When a neutral V vacancy in V8N (space group P42/mnm) (site 8i at 0.11 0.63 0, V-rich) is calculated with r2SCAN, the formation energy E_f is 2.9 eV.
When a neutral P vacancy in CaCu₄P₂ (space group P4₂/mnm, No. 136) (μ_P at the P-rich limit) is calculated with r2SCAN, the formation energy E_f is 2.3 eV.
We ran r2SCAN on a neutral Mg vacancy in SrMgGe (space group Pnma) (Mg-rich) and found that its formation energy E_f is 1.3 eV.
When a neutral H vacancy in Rb₃MgH₅ (space group I4/mcm, No. 140) (4c position, (x, y, z) = (0, 0, 0), hydrogen-rich environment) is calculated with r2SCAN, the formation energy E_f is 1.1 eV.
When a neutral Al vacancy in ordered In₀.₈₇₅Al₀.₁₂₅Sb (space group F4̄3m, No. 216) (μ_Al at the Al-rich limit) is calculated with r²SCAN+rVV10, the formation energy E_f is 2.4 eV.
When a neutral Pt vacancy in CaLaPt (space group F4̄3m, No. 216) (μ_Pt at the Pt-rich limit) is calculated with r2SCAN, the formation energy E_f is 3.0 eV.
When a neutral vanadium vacancy in HP-vanadyl pyrophosphate (μ_V at the V-rich limit) is calculated with r²SCAN+U, the formation energy E_f is 10.0 eV.
When a neutral H vacancy in γ-ZrNiH₃ (8f site at (0, 0.31, 0.5), H-rich conditions) is calculated with r2SCAN, the formation energy E_f is 0.6 eV.
We ran r²SCAN+rVV10 on a neutral Te vacancy in ordered CdTe₀.₅Se₀.₅ (space group P4̄m2, No. 115) (μ_Te at the Te-rich limit) and found that its formation energy E_f is 2.7 eV.
We ran r2SCAN on a neutral Pt vacancy in SrPtIn (space group Pnma, No. 62) (μ_Pt at the Pt-rich limit) and found that its formation energy E_f is 2.0 eV.
When a neutral Cu vacancy in Ag₃CuIn₄Te₈ (space group P4̄, No. 81) (μ_Cu at the Cu-rich limit) is calculated with r²SCAN+rVV10, the formation energy E_f is 0.3 eV.
When a neutral Ge vacancy in antifluorite magnesium germanide (μ_Ge at the Ge-rich limit) is calculated with r2SCAN, the formation energy E_f is 3.1 eV.
We ran r²SCAN+U on a neutral O vacancy in MgNi₂O₄ (space group I4₁/a, No. 88) (μ_O at the O-rich limit) and found that its formation energy E_f is 2.5 eV.
We ran r2SCAN on a neutral Al vacancy in δ-Pd₂Al₃ (1a position, fractional coordinates 0, 0, 0, aluminum-rich environment) and found that its formation energy E_f is 2.2 eV.
When a neutral Mg vacancy in Mg₂Ir₅GaB₂ (space group P4/mbm, No. 127) (μ_Mg at the Mg-rich limit) is calculated with r2SCAN, the formation energy E_f is 3.2 eV.
We ran r²SCAN+rVV10 on a neutral vanadium vacancy in vanadium pentoxide (V₂O₅) (space group C2/m, No. 12) (μ_V at the V-rich limit) and found that its formation energy E_f is 11.7 eV.
When a neutral Zn vacancy in wurtzite ZnS (space group P63mc) (Zn-rich) is calculated with r2SCAN, the formation energy E_f is 4.6 eV.
We ran r2SCAN on a neutral P vacancy in Ca(PF₆)F (space group P1̄, No. 2) (μ_P at the P-rich limit) and found that its formation energy E_f is 18.7 eV.
When a neutral O vacancy in Y₂SiO₄(CO₃) (space group P1̄, No. 2) (Wyckoff position 2i (0.48, 0.35, 0.12), O-rich limit) is calculated with r2SCAN, the formation energy E_f is 4.9 eV.
When a neutral Rh vacancy in YRh2 (space group Fd-3m) (Rh-rich) is calculated with r2SCAN, the formation energy E_f is 2.4 eV.
When a neutral S vacancy in ordered ZnSe₀.₅S₀.₅ (space group R3m, No. 160) (μ_S at the S-rich limit) is calculated with r2SCAN, the formation energy E_f is 4.1 eV.
When a neutral Bi vacancy in rhombohedral BaBiO3 (space group R-3) (site 3a at 0 0 0, Bi-rich) is calculated with r2SCAN, the formation energy E_f is 3.7 eV.
We ran r2SCAN on a neutral O vacancy in GdO₂ (space group C2/m, No. 12) (Wyckoff position 4i (0.42, 0, 0.57), O-rich limit) and found that its formation energy E_f is 0.6 eV.
When a neutral Si vacancy in CdSiAsP (space group I2₁2₁2₁, No. 24) (μ_Si at the Si-rich limit) is calculated with r2SCAN (remark: ends as As on Si's site beside a vacancy of As), the formation energy E_f is 2.5 eV.